Sr$_{2}$BeAs$_{2}$(011) slab (space group No. 59)
functional: r2SCAN+rVV10
γ$_{surf}$: 0.68 J/m²